Calculated properties

Crystal, Case, Functional, Remark, Result
substitutional N at the O site in amorphous InGaZnO4 quenched at 270 K/ps, "threefold O site in the pristine host, with Zn at 1.93 Å and In at 2.06 and 2.13 Å", HSE06, "a learned potential made the glass; not checked against measurements, and a related check on crystals missed; a single hole may be bound too weakly; one site in one model; includes a lasting rearrangement of the glass", effective U of the defect 1.03 eV
SiO2/Si(111), "Si dangling bond (backed by three Si, a centre of the Pb family) near the interface, in the silicon, 1.1 Å away from interface 1", HSE06, one site in one model; this method failed its lab check, U_eff = E(q+1) + E(q−1) − 2E(q) at q = 0 0.92 eV
Si in place of C close to the boundary between the SiO2 film and the 4H-SiC(1-100) substrate, "site with 1 O and 3 Si neighbors in amorphous SiO2, 0.2 Å away from interface 1", r2SCAN, one site in one model; a lower electronic state wasn't relaxed; includes a wider rearrangement of the stack; the same calculation in HSE06 missed its lab check, U_eff = E(q+1) + E(q−1) − 2E(q) at q = +1 0.56 eV
interstitial O in amorphous In-Zn oxide (In:Zn = 1:1), "at a site where it rests at charge 0 as a peroxide ion, with O bonded to In at 2.19 Å, In at 2.23 Å, In at 2.30 Å, and O bonded to Zn at 1.99 Å, In at 2.27 Å", DD-PBE0, "a learned potential made the glass; not checked against measurements, and a related check on crystals missed; a single hole may be bound too weakly; one site in one model; includes a lasting rearrangement of the glass", effective U of the defect -0.89 eV
O-site N dopant in a-Ga2O3, "O site, d(O–Ga) = 1.86, 1.94, 2.05, 2.08 Å in the pristine structure", DD-PBE0, "a learned potential made the glass; not checked against measurements, and a related check on crystals missed; a single hole may be bound too weakly; one site in one model", effective U of the defect -0.48 eV
interstitial O in amorphous In-Ga-Zn oxide (In:Ga:Zn = 2:3:1), "at a site where it rests at charge 0 as a peroxide ion, with O bonded to Ga at 2.06 Å, Ga at 2.24 Å, In at 2.28 Å, and O bonded to In at 2.19 Å, In at 2.45 Å", HSE06, "a learned potential made the glass; not checked against measurements, and a related check on crystals missed; a single hole may be bound too weakly; one site in one model", effective U of the defect -0.71 eV
nitrogen incorporated in place of oxygen in an amorphous In-Ga-O network (In-to-Ga ratio of 3 to 1), "original O-site coordination: 1 Ga + 3 In at 1.91, 2.20, 2.21 and 2.33 Å, respectively", DD-PBE0, "a learned potential made the glass; not checked against measurements, and a related check on crystals missed; a single hole may be bound too weakly; one site in one model", effective U of the defect -1.33 eV
interstitial O in amorphous In-Ga-Zn oxide (In:Ga:Zn = 2:1:2), "at a site where it rests at charge 0 as a peroxide ion, with O bonded to Zn at 2.00 Å, In at 2.14 Å, and O bonded to Zn at 1.93 Å, In at 2.27 Å", r2SCAN, "a learned potential made the glass; not checked against measurements, and a related check on crystals missed; a single hole may be bound too weakly; one site in one model", effective U of the defect -0.53 eV